Q: What does optB88-vdW+U give for a Fe-for-Sn substitution (Fe_Sn) in SnS2 (tin disulfide) (Fd-3m) (dopant: Fe, 25%)?
A: The net spin magnetic moment per cell is 4 μB and the highest spin moment of any atom is 3.682 μB.

Q: What does LDA give for a neutral Ca vacancy in CaSO4 (I41/a) (24-atom cell)?
A: The net spin magnetic moment per cell is 1.997 μB and the highest spin moment of any atom is 0.199 μB.

Q: What does PBEsol give for an As-for-S substitution (As_S) (site 3 of 3) in La3CuSiS7 (P6_3) (1 in every 28 substituted)?
A: The net spin magnetic moment per cell is 1 μB and the highest spin moment of any atom is 0.264 μB.

Q: What does r2SCAN give for a Cr-for-Sn substitution (Cr_Sn) in rock-salt tin selenide (1 in every 16 substituted)?
A: The net spin magnetic moment per cell is 4 μB and the highest spin moment of any atom is 3.989 μB.

Task: estimate the HSE06 result for a Ti-for-Sn substitution (Ti_Sn) in Cu2SnTe3 (Cm) (1 in every 5 substituted).
Answer: net spin magnetic moment per cell 0.008 μB and highest spin moment of any atom 0.092 μB

Task: estimate the PBEsol result for the neutral Mg vacancy (V_Mg) in Mg2ZrO4 (C2/m) (42 atoms per supercell).
Answer: net spin magnetic moment per cell 2 μB and highest spin moment of any atom 0.417 μB

Q: What does PBEsol give for H substituting for O (site 1 of 2) in SiO2 (P6322) (1 in 24)?
A: The net spin magnetic moment per cell is 1.002 μB and the highest spin moment of any atom is 0.190 μB.

Task: estimate the r2SCAN result for a Ga-for-Ca substitution (Ga_Ca) in CaAl2O4 (monocalcium aluminate) (P2_1/m) (1 in every 4 substituted).
Answer: net spin magnetic moment per cell 1 μB and highest spin moment of any atom 0.439 μB

Task: estimate the DD-RSH-CAM result for a C-for-O substitution (C_O) (3-fold site) in fergusonite gadolinium niobate (1 in every 16 substituted).
Answer: net spin magnetic moment per cell 30 μB and highest spin moment of any atom 7.011 μB

Task: estimate the N12 result for the neutral Cl self-interstitial (Cl_i) in RbScIn2Cl6 (R3) (30 atoms per supercell) (remark: doubtful).
Answer: net spin magnetic moment per cell 0.000 μB and highest spin moment of any atom 0.000 μB

Q: What does RS-DDH give for a Cr-for-Ti substitution (Cr_Ti) in half-Heusler TiPtGe (F-43m) (dopant: Cr, 25%)?
A: The net spin magnetic moment per cell is 2 μB and the highest spin moment of any atom is 3.222 μB.

Task: estimate the r2SCAN result for a Nb-for-Mg substitution (Nb_Mg) in β-magnesium silicide (dopant: Nb, 3.85%) (remark: doubtful: the moment doesn't fit the electron count, so bands are partly filled on this k-mesh).
Answer: net spin magnetic moment per cell 2.253 μB and highest spin moment of any atom 1.109 μB

Task: estimate the WC result for Br substituting for Se (site 1 of 2) in Li2BaSiSSe3 (Cm) (1 in 12).
Answer: net spin magnetic moment per cell 1 μB and highest spin moment of any atom 0.432 μB

Q: What does rVV10 give for a Bi-for-Se substitution (Bi_Se) (site 3 of 4) in Ga8Te3Se4S (P1) (1 in every 8 substituted) (remark: doubtful)?
A: The net spin magnetic moment per cell is 0.394 μB and the highest spin moment of any atom is 0.092 μB.

Q: What does HSE06 give for the neutral Al vacancy (V_Al) in Sr2AlNbO6 (strontium aluminum niobate) (I4/m) (40 atoms per supercell) (remark: doubtful)?
A: The net spin magnetic moment per cell is 3 μB.

Q: What does PBEsol+SOC give for a vanadium-for-Sn substitution in stannite copper cobalt tin selenide (1 in every 4 substituted) (remark: doubtful: the moment doesn't fit the electron count, so bands are partly filled on this k-mesh)?
A: The net spin magnetic moment per cell is 1.243 μB, the highest spin moment of any atom is 2.005 μB and the largest single-atom μ_orb (magnitude) is 0.179 μB.

Task: estimate the PBEsol result for a Sr-for-Y substitution (Sr_Y) (6-fold site) in MgY2O4 (Imma) (1 in every 8 substituted).
Answer: net spin magnetic moment per cell 0.905 μB and highest spin moment of any atom 0.145 μB

Q: What does PBEsol+U give for a vanadium-for-Zn substitution in B1 zinc oxide (dopant: V, 3.7%)?
A: The net spin magnetic moment per cell is 2.926 μB and the highest spin moment of any atom is 2.643 μB.

Q: What does TASK give for a Hg-for-Ga substitution (Hg_Ga) (site 2 of 2) in Ga3BP4 (P-4m2) (1 in every 12 substituted) (remark: doubtful)?
A: The net spin magnetic moment per cell is 0.265 μB and the highest spin moment of any atom is 0.025 μB.

Q: What does vdW-DF give for the neutral Li interstitial (Li_i) in ZrTiGe4O12 (C2) (36 atoms per supercell)?
A: The net spin magnetic moment per cell is 1 μB and the highest spin moment of any atom is 0.754 μB.

Q: What does LDA+U give for a Fe-for-Rh substitution (Fe_Rh) (7-fold site) in Nb4Rh5As5 (C2) (1 in every 10 substituted)?
A: The net spin magnetic moment per cell is 1 μB and the highest spin moment of any atom is 1.815 μB.

Q: What does r2SCAN+rVV10 give for Sb substituting for S in K2MoO2S2 (C2/c) (1 in 8) (remark: doubtful: the moment doesn't fit the electron count, so bands are partly filled on this k-mesh)?
A: The net spin magnetic moment per cell is 0.500 μB and the highest spin moment of any atom is 0.135 μB.

Q: What does r2SCAN give for the neutral P vacancy (V_P) (next to 1 Ga and 3 In) in In4GaP2As3 (P1) (30 atoms per supercell) (remark: doubtful)?
A: The net spin magnetic moment per cell is 0.500 μB and the highest spin moment of any atom is 0.062 μB.

Task: estimate the optB86b-vdW result for the neutral Hf vacancy (V_Hf) in HfZrO4 (HZO) (I4_1md) (24 atoms per supercell) (remark: doubtful: the moment doesn't fit the electron count, so bands are partly filled on this k-mesh).
Answer: net spin magnetic moment per cell 3.051 μB and highest spin moment of any atom 0.609 μB

Q: What does r2SCAN give for a F-for-O substitution (F_O) (site 4 of 4) in YLuTa2O8 (C2) (dopant: F, 6.25%)?
A: The net spin magnetic moment per cell is 1 μB and the highest spin moment of any atom is 0.638 μB.

Task: estimate the r2SCAN result for a neutral Cr interstitial in AuInCr4S8 (F-43m) (28-atom cell) (remark: doubtful: the moment doesn't fit the electron count, so bands are partly filled on this k-mesh).
Answer: net spin magnetic moment per cell 29.1 μB and highest spin moment of any atom 3.483 μB

Q: What does HSE06 give for Sb substituting for Cu in CuInTe2 (I-42d) (1 in 8) (remark: doubtful)?
A: The net spin magnetic moment per cell is 0.000 μB.

Task: estimate the LDA result for a neutral Zn vacancy in MgZnO2 (P63mc) (32-atom cell).
Answer: net spin magnetic moment per cell 1.926 μB and highest spin moment of any atom 0.375 μB

Q: What does WC give for Fe substituting for Mn in Mn2Cr3GaS8 (R-3m) (1 in 4)?
A: The net spin magnetic moment per cell is 1 μB and the highest spin moment of any atom is 4.369 μB.

Q: What does r2SCAN give for Cd substituting for Mn (next to 4 Br and 2 S) in MnBiS2Br (C2/m) (1 in 6) (remark: not the ground state)?
A: The net spin magnetic moment per cell is 25 μB and the highest spin moment of any atom is 4.556 μB.

Task: estimate the r2SCAN result for Cr substituting for V in VPt9Pd2 (P4/mmm) (1 in 4) (remark: doubtful).
Answer: net spin magnetic moment per cell 4.533 μB

Task: estimate the PBEsol result for the neutral Cu interstitial (Cu_i) in KMnSbCl6 (P312) (27 atoms per supercell).
Answer: net spin magnetic moment per cell 14 μB and highest spin moment of any atom 4.374 μB